At the rVV10 level, a neutral F_i center in BiSF (Pnma) (24-atom cell, from the pure elements) shows a formation energy of -0.7 eV. According to PET-OMAD-S (machine-learned potential), a neutral Sn-on-Hf antisite (site 1 of 2) in Hf2TaSnS8 (P3m1) (48-atom cell, from the pure elements) (remark: doubtful: it includes the strain energy of another functional's geometry) has a formation energy of 3.9 eV. According to PET-OMat-S (machine-learned potential), a neutral N vacancy in Ga2NP (P-4m2) (32-atom cell, from the pure elements) has a formation energy of 2.3 eV. At the DFT (PBEsol) level, a neutral V_Ir center in Ir2HgO6 (P-31m) (27-atom cell, from the pure elements) (remark: doubtful) shows a formation energy of 3.8 eV. At the hybrid DFT (HSE06) level, a neutral V_S center (site 1 of 2) in Cd3S2Te (P3m1) (24-atom cell, from the pure elements) (remark: doubtful: it includes the strain energy of another functional's geometry) shows a formation energy of 3.0 eV. At the MS-B86bl level, a neutral V_Ru center in Ru2RhAl3 (P4/mmm) (24-atom cell, from the pure elements) (remark: doubtful: it includes the strain energy of another functional's geometry) shows a formation energy of 1.6 eV. According to r²SCAN-L, a neutral S_i center in ordered PtS1.25Te0.75 (Pm) (24-atom cell, from the pure elements) (remark: doubtful: it includes the strain energy of another functional's geometry) has a formation energy of 1.4 eV. At the DFT (PBEsol) level, a neutral Ni-on-Fe antisite (next to 6 Ni and 6 Pt) in Fe3Pt4Ni5 (P-4m2) (48-atom cell, from the pure elements) shows a formation energy of 0.2 eV. According to DFT (PBEsol), a neutral As_Se center in Sn4AsSeS2 (P2/m) (32-atom cell, from the pure elements) has a formation energy of 0.8 eV. At the PET-OMat-S (machine-learned potential) level, a neutral Zn vacancy in MgCdZnSe3 (P3m1) (54-atom cell, from the pure elements) shows a formation energy of 2.6 eV. At the optB88-vdW level, a neutral V_Ru center in Zr5RuSb3 (P6_3/mcm) (36-atom cell, from the pure elements) (remark: doubtful: it includes the strain energy of another functional's geometry) shows a formation energy of 0.5 eV. At the SOGGA level, a neutral Ca vacancy in K2Ca2PAs (P4mm) (24-atom cell, from the pure elements) (remark: doubtful: it includes the strain energy of another functional's geometry) shows a formation energy of 4.3 eV. At the BEEF-vdW level, a neutral Ta vacancy (site 2 of 3) in Ta3WMo8 (P1) (24-atom cell, from the pure elements) (remark: doubtful: it includes the strain energy of another functional's geometry) shows a formation energy of 4.0 eV. At the PET-OMat-S (machine-learned potential) level, a neutral Sb_Sn center in Sr3Sn4Sb (I4/mcm) (32-atom cell, from the pure elements) shows a formation energy of -0.4 eV. According to hybrid DFT (HSE06), a neutral Cr_Mo center in Hf2Mo3Cr (R-3m) (24-atom cell, from the pure elements) (remark: doubtful: it includes the strain energy of another functional's geometry) has a formation energy of 1.4 eV. At the DFT (PBEsol) level, a neutral Zr-on-Hf antisite in HfZr3N2 (P-3m1) (36-atom cell, from the pure elements) shows a formation energy of 0.0 eV.